First-principles data

Within r2SCAN meta-GGA, Ge substituting for B (site 2 of 2) in AlB2P3 (P63mc) (1 in 16) is found to have a unit-cell edge length a of 3.426 angstrom, a length of lattice vector c of 17.45 angstrom, a ⟨d⟩ from the doped site to its 4 NNs of 2.289 angstrom and a volumetric strain based on volume per atom of 2.462 %. A substitutional Co impurity at the Ni site (Co_Ni) (site 1 of 2) in Ni3AgAl4 (P4/mmm, #123) (1 in 12) was studied in r2SCAN+rVV10 (remark: doubtful: it includes the strain energy of another functional's geometry), where its substitution energy equals 0.43 eV. a (110)-oriented Fe3Co2Ni surface (P4mm, #99) (6.9 Å film) was studied in DFT (PBEsol), where its surface energy equals 2.76 J m⁻². A substitutional Pd impurity at the Ru site (Pd_Ru) in NbRuNiAl (F-43m, #216) (1 in 8) was studied in DFT (PBEsol), where its average DOS within approximately ±0.4 eV of the Fermi level equals 0.912 states/eV per atom. Within r2SCAN meta-GGA, Sc3Te (Cmcm, #63) is found to have an atomic volume of 23.7 Å³ per atom. Within r2SCAN meta-GGA, the (100) surface of K2CdSnS4 (I-4) (7.2 Å film) is found to have a surface energy of 0.26 J m⁻². Within DFT (PBEsol), a substitutional Zn impurity at the Al site (Zn_Al) in Ca2LaAlN (P2/m, #10) (1 in 6) is found to have an average DOS within approximately ±0.4 eV of the Fermi level of 0.765 states/eV per atom. Within r2SCAN meta-GGA, a (100)-oriented Ga4GeSb2Te surface (I-42m, #121) (9.0 Å film) is found to have a computed electronic band gap of 0.23 eV. CdSbI (P21/m) was studied in HSE06+D3(BJ), where its computed lowest direct bandgap equals 0.674 eV. W substituting for Zr in ZrIr2Pd (P4/mmm) (1 in 8) was studied in r2SCAN+rVV10, where its substitution energy equals 2.15 eV. a (100)-oriented double perovskite Sr2CuOsO6 surface (8.0 Å film) was studied in DFT (PBEsol) (remark: doubtful: the cell isn't fully relaxed), where its E_vac − E_F equals 4.69 eV. Within HSE06 hybrid DFT, a neutral vacancy on the Te sublattice (V_Te) (site 1 of 3) in Pb8Se3Te5 (Pmm2, #25) (32-atom cell) is found to have a computed widest gap in the density of states around E_F of 0.336 eV and a computed ε(lowest unoccupied) − ε(highest occupied) of 0.202 eV. A substitutional Pd impurity at the Ir site (Pd_Ir) in Y2IrNiAl (Imm2, #44) (16.7% Pd) was studied in HSE12s, where its average DOS within approximately ±0.4 eV of the Fermi level equals 0.579 states/eV per atom. Within HSE06 hybrid DFT, a (110)-oriented Mg2Rh3In surface (P4/mmm, #123) (8.9 Å film) is found to have an average DOS within approximately ±0.2 eV of the Fermi level of 0.335 states/eV per atom. Within r2SCAN meta-GGA, FeCo4PdPt5Cu (Pm, #6) is found to have an E_f of -0.17 eV atom⁻¹. A neutral vacancy on the Au sublattice (V_Au) (site 3 of 3) in Mg2Sc2Au3Zn (P-4m2, #115) (32-atom cell, from the pure elements) was studied in HSE06 hybrid DFT (remark: doubtful: it includes the strain energy of another functional's geometry), where its formation energy equals 2.12 eV.